DFT results

NaLuF4 (P3)
functional: HSE06
theoretical VBM–CBM gap: 9.73 eV

CsLa2Y2Te5 (P63/mmc)
functional: r2SCAN+rVV10
total magnetic moment per atom: 0.00 μB/atom

RbGaH3 (P-62m), neutral vacant gallium site, gallium-rich environment
functional: r²SCAN
defect formation enthalpy ΔHf: 1.75 eV

BePtBr6 (P1), (110) surface
functional: r²SCAN
specific surface energy: 0.05 J/m²

RbTa16Si4Te16 (P4/m)
functional: r2SCAN+rVV10
total magnetic moment per atom: 0.00 μB/atom

Nb2Ru5SiB2 (P4/mbm)
functional: r²SCAN
formation energy from the elements: -0.65 eV atom⁻¹

RbAsS6 (P21/m)
functional: r2SCAN+rVV10
shear modulus G: 6 GPa
modulus of elasticity in tension: 15 GPa

BiInO2F2 (P21/c)
functional: HSE06
formation energy from the elements: -1.91 eV atom⁻¹